Calculated properties

We ran HISS on the (010) facet of Au$_2$Ag$_6$Sb [Immm] (13.0 Å thick film) and found that its work function Φ is 4.0 eV.

We ran r2SCAN on SrZnB$_2$O$_5$ [C2] and found that its lattice parameter a is 6.229 Å, its unit-cell parameter b is 9.085 Å and its lattice parameter c is 3.809 Å.

When Sb substituting for Ta (site 1 of 3) in TaSe2 [P-6m2] (1 in 12) is calculated with rVV10, the density of states N(E) averaged over approximately E$_F$ ± 0.4 eV is 0.645 states/eV per atom.

When the (001) surface of YFe4Sn6 [I-42m] (9.4 Å film) is calculated with r2SCAN, the density of states N(E) averaged over approximately E$_F$ ± 0.2 eV is 0.523 states/eV per atom, the near-E$_F$ spin polarization is -8.25 % and the largest on-site spin moment is 2.799 Bohr magnetons.

We ran sX-LDA on AgCo4MnSe8 [F-43m] and found that its magnetic moment per atom is 0.3 μ_B/atom.

When a neutral native chlorine interstitial ($\mathrm{Cl_{i}}$) in RbMgBiCl$_6$ [P312] (supercell of 27 atoms) is calculated with r2SCAN, the max. displacement of host atoms is 0.571 Å.

We ran PBEsol on CaAu$_2$Si$_2$ [Fmmm] and found that its density of states N(E) averaged over approximately E$_F$ ± 0.4 eV is 0.284 states/eV per atom.

We ran PBEsol+DMFT on Mn$_8$Fe$_3$NiAs$_4$ [P$\bar{4}$3m] and found that its max. long-lived d moment (PM state) is 2.884 Bohr magnetons and its max. instantaneous d moment is 3.166 Bohr magnetons.